DFT results

AlV$_{2}$O$_{4}$ (space group I4$_{1}$/amd) | r²SCAN+U | largest atomic magnetic moment 1.83 μB | net magnetization 0.00 T | abs((N_↑ − N_↓)/(N_↑ + N_↓)) at E$_{F}$ 0.0 % | energy advantage of parallel spin alignment over the best alternative arrangement -204 meV per magnetic atom
Sr2CrRuO6 (space group P63mc) | r2SCAN meta-GGA | largest atomic magnetic moment 2.00 μB | net magnetization 0.00 T
LiCoRhO4 (space group Imma) | r2SCAN meta-GGA | largest atomic magnetic moment 0.35 μB | net magnetization 0.17 T | abs((N_↑ − N_↓)/(N_↑ + N_↓)) at E$_{F}$ 99 % | energy advantage of parallel spin alignment over the best alternative arrangement 18 meV per magnetic atom
cubic cesium europium chloride | DFT (PBE) | largest atomic magnetic moment 6.82 μB | net magnetization 0.45 T | energy advantage of parallel spin alignment over the best alternative arrangement 2 meV per magnetic atom